Simulation summary

| crystal | symmetry | case | theory | result |
|---|---|---|---|---|
| Sc2Co3Al intermetallic | - | (10-10)-oriented film, thickness ≈ 9 Å, indices referred to the ordered cell, Ir substituted for the outermost Co | PBEsol+DMFT | maximum long-time d-shell magnetic moment in the paramagnetic phase 0.325 Bohr magnetons; maximum instantaneous local moment of a d shell 1.444 Bohr magnetons; quasiparticle mass enhancement 1.376 |
| Ni6Co5Al intermetallic | Immm | - | PBEsol+DMFT | maximum long-time d-shell magnetic moment in the paramagnetic phase 1.150 Bohr magnetons; maximum instantaneous local moment of a d shell 1.714 Bohr magnetons; quasiparticle mass enhancement 2.405 |
| chromium diselenide | P-3m1 | - | PBEsol+DMFT | maximum long-time d-shell magnetic moment in the paramagnetic phase 2.695 Bohr magnetons; maximum instantaneous local moment of a d shell 3.068 Bohr magnetons |
| V2MoCo intermetallic | Fm-3m | neutral Vac_Co, periodic cell with 32 atoms | PBEsol+DMFT | maximum long-time d-shell magnetic moment in the paramagnetic phase 0.438 Bohr magnetons; maximum instantaneous local moment of a d shell 1.883 Bohr magnetons |
| molybdenum chromium nitride (Mo5Cr3N8) | Pmm2 | - | PBEsol+DMFT | maximum long-time d-shell magnetic moment in the paramagnetic phase 0.509 Bohr magnetons; maximum instantaneous local moment of a d shell 1.946 Bohr magnetons |
| MnIrPt2 | P4/mmm | - | PBEsol+DMFT | maximum long-time d-shell magnetic moment in the paramagnetic phase 3.691 Bohr magnetons; maximum instantaneous local moment of a d shell 3.846 Bohr magnetons |
| MgVRuCo intermetallic | F-43m | - | PBEsol+DMFT | maximum long-time d-shell magnetic moment in the paramagnetic phase 0.099 Bohr magnetons; maximum instantaneous local moment of a d shell 1.838 Bohr magnetons |
| Rh8Pd | I4/mmm | (100) surface, 8.0 Å film | PBEsol+DMFT | maximum long-time d-shell magnetic moment in the paramagnetic phase 0.269 Bohr magnetons; maximum instantaneous local moment of a d shell 1.340 Bohr magnetons; quasiparticle mass enhancement 1.305 |